DFT (r2SCAN) gives Na6Au2O in Fm-3m an absorptive part of the interband relative permittivity at 3 eV of 5.3 and an absorptive part of the interband relative permittivity at 5 eV of 2.4. DFT (r2SCAN) gives TiRhSi in P21/m, no. 11 an absorptive part of the interband relative permittivity at 0.5 eV of 49, an absorptive part of the interband relative permittivity at 0.75 eV of 35, an absorptive part of the interband relative permittivity at 1 eV of 28, an absorptive part of the interband relative permittivity at 1.25 eV of 27, an absorptive part of the interband relative permittivity at 1.5 eV of 31 and an absorptive part of the interband relative permittivity at 2 eV of 26.